Computed values

## beta-Si$_3$N$_4$(0001) initially bearing 6.0 × 10¹⁴ F/cm² and 6.0 × 10¹⁴ NH/cm², with one N replaced by 3 F at each of 2.0 × 10¹⁴ sites/cm², cell area 1.50 nm²
r2SCAN+rVV10 results
remark: a rebuilt layer, which a real surface needn't reach; from a provisional projection
mean pre-modification ICOHP of the unbroken back bonds to N for a lifted surface Si atom that binds 2 added F: -8.20 eV
mean ICOHP of unbroken Si–N backbonds after surface modification (lifted surface Si bound to 2 added F): -8.59 eV

## alpha-quartz silicon dioxide, As$_\text{Si}$ defect, using elemental reference phases for the atomic chemical potentials
rev-vdW-DF2 with HSE06 band edges results
remark: not checked against measurements
defect formation energy with E$_F$ halfway between the VBM and CBM: 6.70 eV
lowest-formation-energy charge state at midgap: 0.00 e

## amorphous InGaZnO$_4$ cooled from the melt at 270 K/ps, In atom (bonded to 5 O at 2.08 to 2.24 Å), defect-free, melt-quenched sample 8
HSE06 on r2SCAN geometries results
remark: such values missed their lab check, which had only other elements; a learned potential made the glass
QCC C_Q for In-115: 247 MHz

## fluorinated (-111) surface of monoclinic HfO$_2$ with 18.3 F atoms per nm², ligand transfer F* + BCl3 → Cl* + BFCl2, which hands Cl to a top Hf atom (originally bonded to 5 F and 3 O; already with 2 Cl in place of as many F; already 2.8 Å from its original site), cell area 1.31 nm²
r2SCAN+rVV10 results
remark: other bonds change too; the starting surface has a lower form; the surface is metastable, as it has a lower form
length of the Cl–Hf bond formed in the reaction, in the product geometry: 2.53 angstrom

## one Mo atom on free-standing monolayer 1T-PtS2 with one S vacancy in the upper face, at its deepest site
r2SCAN+rVV10 results
remark: a lower state that displaces an atom of the sheet isn't counted
z − z$_{mid}$, with z$_{mid}$ the mid-plane of the sheet: 0.36 angstrom
Bader charge of Mo: 1.35 e
site-projected moment of Mo (Hirshfeld scheme): 1.62 Bohr magnetons
total spin moment M$_{tot}$: 2 Bohr magnetons
shortest Mo–S distance d$_{min}$: 2.40 angstrom
shortest Mo–Pt distance d$_{min}$: 2.45 angstrom

## CNH$_2$* → NH$_2$* + C* on Mo(111)
harmonic transition-state theory on RPBE//rev-vdW-DF2 results
log10(k$_1$/s⁻¹), forward step, T = 200 °C: 5.6
log10(k$_1$/s⁻¹), forward step, T = 300 °C: 7.0
log10(k$_1$/s⁻¹), forward step, T = 400 °C: 8.0

## reaction Ru(C2H5)Cp(CO)* → Ru(C2H5)(Cp)* + CO* on Ru(10-11)
harmonic transition-state theory on r2SCAN+rVV10//rev-vdW-DF2 results
remark: the same calculation in rev-vdW-DF2 missed its lab check on barriers; the barrier may be far too high, as the path may not begin at the reactant's lowest pose; the path may not begin at the reactant's pose
log10 of the reverse rate constant in s⁻¹ at 300 °C, per site at unit coverages: 3.6

## Si(100)-2×1:H, with a single H on every dimer atom, reaction HfCp(OMe)3 → Hf(C5H5)(OMe)2* + OMe* (opening one of the surface's Si-Si bonds; HfCp(OMe)3 = (cyclopentadienyl)trimethoxohafnium), supercell area of 1.18 nm²
r2SCAN+rVV10 results
remark: this method missed its lab check on barriers; a lower path may exist
activation barrier relative to the adsorbed state: 2.13 eV
energy of the transition state with respect to the separated reactants: 1.58 eV